Calculations on ordered MoS0.25Se1.75 (P3m1) ((0001)-plane biaxial strain: +1%) with r²SCAN+D3(BJ) yield an electron effective mass m* of 0.64 m0.
With PET-OMAD-S (machine-learned potential), we obtain for indium yttrium aluminum nitride (In2YAlN4) (Pm) a volume per atom of 15 Å3/atom.
Calculations on ordered In0.6Al0.2Ga0.2N (Cm) with MACE-MPA-0 (machine-learned potential) yield a volume per atom of 14 Å3/atom.
With Stillinger-Weber (force field), we obtain for Zn6S2Se3Te (Cm) a shear modulus (VRH average) of 32.70 GPa and a polycrystalline Young's modulus (Hill) of 86.46 GPa.
Calculations on the Pd-Co compound PdCo3 (Cmmm) with PBEsol (remark: without LO-TO splitting) yield a maximum zone-center phonon frequency (no LO-TO splitting) of 289 cm^-1.
With r2SCAN, we obtain for MnTiO3 (R3c) (+1.5% biaxial strain in the (0001) plane) (remark: doubtful) a direction-averaged hole mass m_h (harmonic mean) of 4.490 m0.
With PET-OMAD-S (machine-learned potential), we obtain for ordered In0.5Ga0.5P0.75As0.25 (Pmm2) a volume per atom of 23 Å3/atom.
Calculations on platinum cobalt nickel silicide (PtCoNiSi6) (I4mm) with PBE yield a ΔE_f of -0.4 eV atom⁻¹.
Calculations on Y2AlN3 (P-3m1) (at 8 GPa) with r2SCAN yield a volume per atom of 12 Å3/atom.
With HSE06, we obtain for Ge2Si5 (Cm) a calculated band-gap energy of 1.1 eV.
Calculations on Zr2N2O (Pnma) with MACE-MPA-0 (machine-learned potential) yield a ΔE_f of -2.1 eV atom⁻¹.
Calculations on SiS2 (Pa-3) with PBE+D3(BJ) yield a density ρ of 3.328 g/cm^3, an average distance from each atom to its closest neighbor of 2.327 Å, a cell parameter a of 5.688 Å and a d_min(Si–any atom) of 2.327 Å. In experiments on SiS2 (Ibam), the density is 2020 kg/m³, or 2.02 g/cm³ (298 K).
Calculations on Al3N2As (P3m1) with SevenNet-0 (machine-learned potential) yield a volume per atom of 14 Å3/atom.
With rev-vdW-DF2, we obtain for ordered PbHf0.5Ti0.5O3 (I4mm) (under 2.5 GPa pressure) a volume per atom of 13 Å3/atom.
Calculations on ordered In0.8Al0.2As (R3m) with PBEsol yield a cell parameter a of 4.248 Å, a lattice parameter c of 52.04 Å, a density ρ of 5.272 g/cm^3 and an average distance from each atom to its closest neighbor of 2.578 Å.
Calculations on the Ag-Pt compound AgPt (P-6m2) with PET-OMat-S (machine-learned potential) yield a ΔE_f of 0.0 eV atom⁻¹.